K2MnF5 in P4/mmm was studied in SOGGA11 (remark: not the ground state), where its maximum atom-resolved spin moment equals 3.643 μ_B.
orthorhombic Fe$_2$BiSbO$_8$ in Immm, No. 71 was studied in DFT (r2SCAN), where its maximum atom-resolved spin moment equals 4.046 μ_B.
rhombohedral BaOsF$_6$ in R$\bar{3}$m, No. 166 (at p = 10 GPa) was studied in DFT (r2SCAN) (remark: doubtful: the result may have an error that comes from the set-up or the analysis), where its maximum atom-resolved spin moment equals 1.187 μ_B.
rhombohedral CsRb$_3$Gd$_4$Se$_8$ in R$\bar{3}$m, No. 166 was studied in TASK, where its maximum atom-resolved spin moment equals 6.774 μ_B.
Within hybrid DFT (HSE06), MnAg3Se4 in I-42m (spins alternating (001) planes) is found to have a maximum atom-resolved spin moment of 3.529 μ_B.
As measured, CuCr2Te4 (spinel, Fd-3m) has an ordered moment of 1.982 μB (for Cr, 298 K, B site). Within DFT (LDA), cubic CuCr$_2$Te$_4$ in Fd$\bar{3}$m, No. 227 (up-up-down-down antiferromagnetic order) is found to have a maximum atom-resolved spin moment of 2.582 μ_B and an energy relative to the ferromagnetically initialized state of 82.86 meV per Cr atom.
triclinic CuAs$_2$O$_6$ in P$\bar{1}$, No. 2 was studied in DFT-PBEsol, where its maximum atom-resolved spin moment equals 0.570 μ_B.
orthorhombic IrIn$_2$BiO$_8$ in Cmmm, No. 65 was studied in rSCAN, where its maximum atom-resolved spin moment equals 1.141 μ_B.